Calculated properties

Q: What does r2SCAN meta-GGA give for the (201) face of orthorhombic yttrium titanium nitride (Y3TiN4) (Cmmm)?
A: The surface energy is 0.96 J/m^2.